{"formula": "CaGa2As2", "sg": "P2_1/c", "xc": "GLLB-SC", "calculated smallest direct gap [eV]": 1.957}